When Ti6Ru5Ir (001) (Immm) (thickness t = 6.5 Å) is calculated with PBEsol, the γ_surf is 2.82 J m⁻².
We ran r²SCAN on O substituting for F (site 1 of 3) in SrMnF5 (C2/c) (1 in 20) (remark: not the ground state) and found that its substitution energy E_sub is 2.13 eV.
We ran MACE-MPA-0 (machine-learned potential) on Co3Cu4 (11-20) (R3m) (thickness t = 3.7 Å) and found that its γ_surf is 1.96 J m⁻².
When Cd on the Ag site in RaAgSF (P4/nmm) (1-in-8 replacement) is calculated with HSE06 (remark: doubtful: it includes the strain energy of another functional's geometry), the substitution energy E_sub is 0.94 eV.
When Cu2ZrTeS2 (C2/m) is calculated with vdW-DF-C09 (remark: doubtful: it includes the strain energy of another functional's geometry), the mixing energy relative to Cu2ZrTe3 and Cu2ZrS3 in the C2/m structure is 28.85 meV atom⁻¹.
We ran r²SCAN on Ta2Nb2Cr3 (P3m1) and found that its mean density of states in a window of roughly ±0.4 eV centred on EF is 0.839 states/eV per atom and its mixing energy relative to Ta4Cr3 and Nb4Cr3 in the P6/mmm structure is 1.893 meV atom⁻¹.
We ran HSE06 on the (100) surface of ZrNiSi (Imm2) (3.9 Å film) (remark: doubtful: it includes the strain energy of another functional's geometry) and found that its γ_surf is 2.31 J m⁻².
We ran r²SCAN on TiIrCoSi (110) (F-43m) (thickness t = 6.3 Å) (remark: not the ground state) and found that its workfunction is 4.49 eV.
We ran r²SCAN on a neutral Ir vacancy in Ti2Ir (I4/mmm) (27-atom cell) and found that its mean density of states in a window of roughly ±0.4 eV centred on EF is 0.649 states/eV per atom.
We ran SOGGA on Mg3RuPd2Ge3 (P-62m) and found that its mean atomic volume is 15.7 Å³/atom.
When a neutral Co vacancy (next to 6 Co, 2 Ru and 4 Ta) in Ta2Ru3Co3 (P4mm) (32-atom simulation cell) is calculated with r²SCAN, the average outward movement of the atoms coordinating the defect site is -0.003 Å and the maximum host-atom displacement is 0.098 Å.
We ran HISS on Pt3Cu2 (10-10) (P-3m1) (thickness t = 4.7 Å) and found that its mean density of states in a window of roughly ±0.2 eV centred on EF is 0.442 states/eV per atom.